Rb4Zr6CCl18 (010) (No. 12) (Cl termination above 2 Cl) was studied in r2SCAN+rVV10, where its E_surf equals 0.19 J/m^2.
Within r2SCAN, MgHgZn2S4 (102) (No. 121) (MgHgZn2S4 termination above MgHgZn2S4, from the bulk band edges) is found to have an E_vac − E_VBM of 6.28 eV.
In2Ta3Cl9 (No. 12) was studied in r2SCAN+rVV10 with HSE06 band edges, where its p-type pinning level above the valence band edge equals -0.41 eV and its n-type doping limit below the CBM equals 1.02 eV.
Within r2SCAN with HSE06 band edges, a fluorine-for-selenium substitution (FSe) in Zn3GaAlSe6 (No. 146) (3a site (0, 0, 0.63), most favorable growth conditions for the defect) (remark: further charges may be stable) is found to have a formation energy (charge +1, Fermi level at VBM) of 0.53 eV and a formation energy (charge -1, Fermi level at VBM) of 5.32 eV.
A tellurium-for-antimony substitution (TeSb) in RhSbS3 (No. 62) was studied in r2SCAN with HSE06 band edges (remark: further charges may be stable), where its zero-phonon line for hole capture in charge state -1 equals 0.66 eV, its Franck–Condon relaxation energy on hole trapping by the -1 charge state equals 0.30 eV, its mean phonon energy ħω for hole capture at q = -1 equals 17 meV, its lower bound to the Huang-Rhys S factor for hole capture at a centre in charge state -1 equals 17.7, its classical energy barrier for hole capture by multiphonon emission at charge -1 equals 0.11 eV and its luminescence band maximum for radiative capture of a hole by the defect with charge -1 equals 0.36 eV.
Within r2SCAN, MnNi4Ga3 (0001) (No. 166) (a half-occupied layer of Ni termination above Ga) is found to have a vacuum work function of 4.60 eV.
Within r2SCAN, the (100) surface of Y5ScIn6 (Immm) (ending in Y5ScIn6 over Y5ScIn6) is found to have a change in distance of the outermost Y atoms from the slab midplane on relaxation of 0.09 Å and a change in distance of the outermost Sc atoms from the slab midplane on relaxation of 0.02 Å.
diamond-cubic Ge (111) (No. 227) (Ge termination above Ge) was studied in r2SCAN, where its calculated surface band gap equals 0.00 eV.